Calculated properties

formula & symmetry & system & theory & remark & result \\
\hline
c-In$_2$O$_3$ & - & platinum replacing indium (PtIn), S$_6$-symmetric In site, q = +2, 1 unpaired electron(s), no free-carrier scattering, 1×10²⁰ cm⁻³ & r2SCAN + T-matrix and Boltzmann transport & this method missed its lab check on dopants that give free carriers; the defect's scattering is probably a little low; leaves out scattering by the defect's spin or reorientation; sensitive to a small gap between the defect's levels & LTC at 300 K with a 20 nm boundary MFP 3.54 W/(m K); LTC at 300 K with a 100 nm boundary MFP 5.86 W/(m K); LTC at 300 K with a 1000 nm boundary MFP 9.83 W/(m K) \\
diamond cubic Si & - & interstitial ruthenium atom (Ru$_{\mathrm{i}}$), neutral defect with 2 unpaired electrons, concentration 1 × 10²⁰ cm⁻³ & r2SCAN + T-matrix and Boltzmann transport & this method missed its lab check; leaves out scattering by the defect's spin or reorientation & κ$_{lat}$ at 300 K with defect-induced IFC changes alone (defect mass set to zero) 128 W/(m K) \\
wurtzite ZnO & P6$_3$mc, hexagonal & strontium replacing zinc (SrZn), charge state 0, defect concentration 1×10²⁰ cm⁻³, orientational average & HSE06 (partly with r2SCAN force constants) + T-matrix and Boltzmann transport & the same calculation in r2SCAN missed its lab check & lattice thermal conductivity at 300 K with defect scattering from the mass difference only 52.1 W/(m K); lattice thermal conductivity at 300 K with defect scattering from force-constant changes only 35.6 W/(m K) \\
GaInZnO$_4$ & R3m, rhombohedral & antimony replacing gallium (SbGa), modeled as ordered, q = +2 defects at 1E20/cm³, no phonon scattering by electrons or holes & HSE06 (partly with r2SCAN force constants) + T-matrix and Boltzmann transport & the same calculation in r2SCAN missed its lab check on dopants that give free carriers; the defect's scattering is probably a little low; the real, disordered material conducts heat much less well & κ$_L$ ∥ c at 300 K 16.7 W/(m K) \\